## CdRh2S4 in Fd-3m
r²SCAN results
heat of formation: -0.69 eV per atom

## cubic Ir2PbS4 in Fd-3m, no. 227
r²SCAN results
heat of formation: -0.42 eV per atom

## monoclinic Cu5In2Lu3O10 in C2/m, no. 12
r²SCAN results
heat of formation: -2.05 eV per atom

## monoclinic MoNi2O15V4 in C2/m, no. 12
r2SCAN+U+rVV10 results
heat of formation: -2.03 eV per atom

## YV3O6 in C2/m
r²SCAN results
heat of formation: -2.92 eV per atom

## orthorhombic AuCa in Pnma, no. 62
r²SCAN results
heat of formation: -0.85 eV per atom

## trigonal As3B4S4 in P-3, no. 147
r2SCAN+rVV10 results
heat of formation: -0.34 eV per atom

## trigonal Cu2GeS4Sr in P3_121, no. 152
r²SCAN results
heat of formation: -0.94 eV per atom